Simulation summary

[HSE06-D3//r²SCAN+rVV10] CH2F2 adsorbate on a fluorinated α-Al2O3(0001) slab, 15.3 bridging F atoms/nm², coverage 0.73 × 10¹⁴ cm⁻², molecular state (remark: not checked against measurements): adsorption energy E_ads (negative = exothermic) = -0.17 eV
[transition-state theory on r²SCAN+rVV10] clean AlN(10-10), reaction Be (adatom) + Al (top layer) → Be (top layer) + Al (adatom) (an adatom's exchange into the top layer), 1.23 nm² cell (remark: not checked against measurements): log10 of the rate constant in s⁻¹ at 1100 °C = 8.9, log10 of the rate constant in s⁻¹ at 1350 °C = 9.5, log10 of the rate constant in s⁻¹ at 1600 °C = 10.0
[LAK on r²SCAN geometries] amorphous InGaZnO4 of low density (5.53 g/cm³), O atom (bonded to 1 Ga and 2 Zn at 1.83 to 1.90 Å), defect-free, quenched sample 4 (remark: such values missed their lab check; a learned potential made the glass): ¹⁷O quadrupole coupling C_Q (eQV_zz/h) = 5.00 MHz
[r²SCAN+rVV10] cluster of 4 Mn atoms on a WSe2 monolayer, most stable 3D or vertical isomer: minimum Mn–Mn distance within the cluster = 2.65 Å, d_min to surface Se = 2.62 Å, total Bader charge of the cluster = 1.22 e, sum of the Hirshfeld spin moments of the cluster atoms = 8.7 μB, energy to detach the cluster from the support with its shape held frozen (positive if bound) = 1.53 eV
[ωB97M-V//ωB97X-D3(BJ)] gaseous Fe(OAc)2⁺, sextet, cation of: bis(acetato)iron: change in electronic energy from sextet to quartet = 0.23 eV
[optB88-vdW//rev-vdW-DF2] H loss from adsorbed NH3 to give NH2* and H* on Rh(111) after preadsorption of 1.3 C5H5 per nm², periodic surface cell of 1.57 square nanometres (remark: not checked against measurements): reaction energy E_rxn, non-interacting separate adsorbates = 0.11 eV
[r²SCAN on r²SCAN+rVV10 geometries] bare, unpassivated NiSi(010) (space group No. 62, Pnma setting, b shortest), N atom (bonded to 3 C and Al) of intact adsorbed AlH3(NMe3), surface coverage 0.89 nm⁻² (remark: the thin slab distorts; the surface is metastable, as it has a lower form; at best metastable, as a reacted form is lower; the hole is probably overscreened in this small cell): Bader charge of N with the core hole (hole charge included) = -1.21 e, Bader electron gain ΔN of the adsorbate in response to core ionization (overestimates the transferred charge) = 0.60
[transition-state theory on r²SCAN+rVV10] bare TiN(100), reaction [C4H9S]* + MoF6 → F* + [C4H9S]MoF5* at a full inhibitor layer of butanethiol (bound by BuSH → C4H9S* + ½ H2; 5.6 per nm²), 1.78 nm² cell, gas at 10 Pa (remark: not checked against measurements; from a constrained structure, not a true saddle; its electronic state is in doubt; the adsorbed precursor is ionized, so this holds only at about one per cell; the reference layer relaxed to a lower form; the top may be a constrained point on the way into the layer; with estimated vibrations): activation energy of the reaction from the adsorbed state, from the local Arrhenius slope at 400 °C = 1.65 eV, log10 of the attempt frequency for reaction from the adsorbed state in s⁻¹ at 400 °C = 12.2, log10 of the forward rate constant from the adsorbed state (s⁻¹) at 400 °C = -0.2